Simulation summary

HSE06-D3(BJ)//r²SCAN+rVV10 with a CCSD(T) cluster correction run on amorphous SiO2 with a surface OH density of 4.1 nm⁻², etch step (*O)2SiF2 + CF2(g) → (*O)SiF2-CF2-*O (CF2 inserting into the Si-O back bond; once the site has reacted with 1 HF), site with one Si initially coordinated to two F (1.57, 1.58 Å) and two O (1.59, 1.61 Å), cleavage of its 1.61 Å bond, 1.45 nm² surface cell (remark: r2SCAN+rVV10 missed its lab check on barriers; one patch of a glass that a learned potential made; one site of one small amorphous model; the surface is metastable, as it has a lower form) finished: activation barrier (from the adsorbed state) = 0.97 eV, transition-state energy (relative to the separated reactants) = 0.62 eV, reverse barrier = 1.25 eV
LAK on r²SCAN geometries run on amorphous InGaZnO4 generated with a cooling rate of 270 K/ps, In atom (bonded to 5 O; 2.80 Å from the defect) at interstitial H (charge -1; as H on metal; nearest metals In at 1.8 Å, In at 2.8 Å, Zn at 3.1 Å, Ga at 3.1 Å and Zn at 3.3 Å) (remark: such values missed their lab check, which had only other elements; a learned potential made the glass; usually not the lowest form at this charge) finished: quadrupole coupling C_Q of ¹¹⁵In = -311 MHz
DD-r²SCAN run on α-alumina in R-3c, #167, carbon at an interstitial site, total spin moment of 0 μB in the +2 charge state and 1 μB in the +1 charge state, with a metastable structure in the +2 charge state (remark: the same atoms are lower as another defect; one charge is never the lowest (negative U); from an extrapolated curve; such barriers missed their lab check, and real ones can be far lower) finished: classical capture barrier from the configuration-coordinate curves (electron capture at charge +2) = 0.01 eV
r²SCAN ΔSCF on r²SCAN+rVV10 geometries run on (0001) face of ruthenium with 25% of its hcp hollows filled by oxygen in a 2×2 superstructure, N atom (bonded to 2 H and N; donating an H bond to O) of intact adsorbed N2H4, at a coverage of 0.99/nm² finished: core-level N 1s binding energy (from the Fermi level, calibrated to one measured line) = 399.39 eV
LC-ωPBE-D3(BJ)/SMD//B3LYP-D4 run on the aqueous cleavage of the P-O bond of [PH(O)2-OPH(O)2]²⁻ by water, 3 further explicit waters, in pure water, associative path (remark: this method missed its lab check; continuum solvation is poor at so high a charge) finished: Gibbs energy of the reactant complex relative to the separated reactants (25 °C) = -2.4 kJ/mol, Gibbs energy of the first transition state relative to the separated reactants (P-O forms and 2 H transfers, 25 °C) = 125.4 kJ/mol, Gibbs energy of the intermediate relative to the separated reactants (adduct, 25 °C) = 98.1 kJ/mol, Gibbs energy of the product complex relative to the separated reactants (25 °C) = -22.7 kJ/mol
HSE06+D3(BJ) run on an O dangling bond (backed by two Al) with added H near the interface of amorphous Al2O3 on monolayer MoS2, 2.0 Å into the amorphous Al2O3 from interface 2 (remark: one site in one model; a lower structure may be missing; a lower state of another sort isn't counted; not checked against measurements) finished: passivation reaction energy (negative if exothermic) exchanging atoms with H2 molecules (Fermi level at mid-gap of monolayer MoS2) = -2.44 eV
r²SCAN+rVV10 run on tetragonal (P42/nmc) HfO2 with Zr on 50% of the cation sites, stress-free, one quasi-random Hf16Zr16O64 cell finished: shortest edge of the pseudocubic cell = 5.064 Å, middle edge of the pseudocubic cell = 5.064 Å, longest edge of the pseudocubic cell = 5.190 Å
HSE06 hybrid DFT run on HfO2 in Pca21, As migration by the interstitial mechanism, path: the lowest for long-range travel along one line, charge -1 (remark: a rival form or path lies close; not checked against measurements) finished: migration volume (positive if pressure raises the barrier) = -3.3 Å³, slope of the migration barrier with tensile biaxial strain in the (001) plane = 198 meV/%, slope of the migration barrier with tensile strain under uniaxial stress along [100] = 32 meV/%
HSE06 hybrid DFT run on monoclinic zirconia in P2_1/c, #14, hydrogen-oxygen pair (H_i–O_i), charge 0, spin 1/2, about C1 symmetry, nucleus: O with 1 O at 2.04 Å, 3 Zr at 2.20 to 2.22 Å and 1 H at 2.31 Å, with the most spin (remark: this charge is never the stable one) finished: isotropic ¹⁷O hyperfine coupling a = -47.8 MHz, axial ¹⁷O hyperfine coupling b (A∥ = a + 2b) = -112 MHz, quadrupole coupling eQVzz/h of ¹⁷O = -10.4 MHz, field-gradient asymmetry η = 0.17, net spin on the atom (in its Voronoi cell) = 0.689 electrons, net s spin on the atom (in its PAW sphere) = 0.011 electrons
ωB97X-D3(BJ) run on gaseous Al(SiF3)F2 finished: dipole moment = 0.33 D
PBEsol on rescaled r²SCAN geometries run on molybdenum in Im-3m, #229, brittle cleavage on a (100) plane containing an interstitial hydrogen layer, H areal density 20.14 nm⁻², i.e. 2 per 2D primitive cell, uncharged cell, interlayer spacing 1.58 Å at the cut (remark: not checked against measurements; may be of another magnetic state) finished: change in the rigid work of separation per H atom (from the pure crystal's) = -1.01 eV, peak traction (in rigid separation, estimated at r2SCAN's peak opening) = 32.0 GPa, relative change in the peak traction (from the pure crystal's, estimated at r2SCAN's peak opening) = -24.1 %
HSE06 on r²SCAN+rVV10 geometries run on La_Ba substitutional defect at the 180° DW on (100) in tetragonal BaTiO3, under SrTiO3 epitaxial constraint on a and b, charge state +1, defect at (0, 0, 0) in paraelectric-cell coordinates, wall area per defect 65 Å², wall advancing as a flat plane (remark: not checked against measurements; may not be converged with the cell's length) finished: barrier for the same area of wall without the defect = 0.413 eV
optB88-vdW//rev-vdW-DF2 run on RuF5* on Al-terminated RuAl(100) (remark: the same calculation in rev-vdW-DF2 missed its lab check on binding energies) finished: harmonic free energy of adsorption at 10 Pa (200 °C) = -7.73 eV, harmonic free energy of adsorption at 10 Pa (300 °C) = -7.43 eV, harmonic free energy of adsorption at 10 Pa (400 °C) = -7.14 eV
r²SCAN with semicore states run on indium zinc oxide (amorphous, 1 In per 3 Zn), Zn atom (bonded to 4 O at 1.92 to 2.08 Å), pristine, quenched model 1 (remark: such values missed their lab check; a learned potential made the glass) finished: quadrupole coupling C_Q of ⁶⁷Zn = 24.2 MHz
GGA-PBEsol run on (11-20) 180° domain wall in wurtzite GaN, armchair-type inversion domain boundary, (0001) biaxial strain +2% (remark: not checked against measurements) finished: wall energy = 326.6 mJ/m², barrier for the whole wall to move one step = 262.1 mJ/m², change in polarization across the wall = 253.0 μC/cm²
HSE06 + Boltzmann transport with a constant mean free path run on Ba2BiSb2 in Immm, #71, crystal structure from r²SCAN, cell edges a, b, c in order of increasing length (remark: not checked against measurements; without dispersion, so weakly bound layers or chains may lie too far apart) finished: transverse orbital magnetoresistance Δρ/ρ (averaged over three axes, with field times mean free path at 100 T nm) = 2.4 %, transverse orbital magnetoresistance Δρ/ρ (averaged over three axes, with field times mean free path at 1000 T nm) = 58 %, longitudinal orbital magnetoresistance Δρ/ρ (averaged over three axes, with field times mean free path at 100 T nm) = 1.4 %, longitudinal orbital magnetoresistance Δρ/ρ (averaged over three axes, with field times mean free path at 1000 T nm) = 46 %